Computed values

compound  space group  theory  remark  m_e* [m_e]
InFrSe2  R-3m  MS0  -  0.14
MgZn5Te2Se4  Cm  PBEsol  -  0.10
Ga2Li2SeTe3  C2  PBEsol  doubtful  0.23
Zn3Cd3S5Se  P3m1  AK13  -  0.27
Ru3Ti2Sb2  R3m  mTASK  -  0.76
SnGa2ZnN4  Pmm2  r2SCAN  doubtful: the gap is so narrow that the bands may be inverted  0.08
GeSb4STe6  P-3m1  r2SCAN  -  0.12
AlLiS2  P-3m1  LDA (VWN)  -  0.43
Cd4MgSeTe4  R3m  r2SCAN  -  0.13
LiVCoAl  F-43m  PBEsol  doubtful: the gap is so narrow that the bands may be inverted  0.50
CuLaBaS2Se  Cmcm  PBEsol+D3  -  0.75
SnAu2BaSe4  I222  LDA  -  0.36
InNa2AsIBr5  P1  r2SCAN  doubtful  0.77
PbGe2Si5  I-42m  r2SCAN  -  0.24
CsAgTe  P4/nmm  BEEF-vdW  -  0.17
MoMgO4  C2/c  r²SCAN+D3(BJ)  doubtful  4.33
RbICl2  P63/mmc  PBEsol  -  0.96
LiZnBiF6  P3  optB88-vdW  -  0.76
K2CuBi  Cmcm  r2SCAN  -  0.21
AlAgCsFrCl6  F-43m  r²SCAN+rVV10+SOC  -  0.34
Zn4BeSe2Te3  Cm  PBEsol  -  0.11
Al2Na2S3Se  C2  PBEsol  -  0.26
Sn2Si3Ge3  Pm  LAK  doubtful  0.24
KHI2  I4/mcm  r2SCAN  -  0.77
InCs4F5  I4  PBEsol  -  1.02
TlLuSSe  P-6m2  r²SCAN+rVV10  -  0.39
MgPb4S5  R3m  rev-vdW-DF2  -  0.94
Al5PAs4  I-4  r2SCAN  doubtful  0.32
Ag2CuTaTe4  P-42m  PBEsol  -  0.95
MoNaLiO4  I-4  LDA  -  5.21
BaNaSF  P4/nmm  r²SCAN+D3(BJ)-ATM  -  0.42
MgCd2S2Te  I-4m2  PBEsol  -  0.13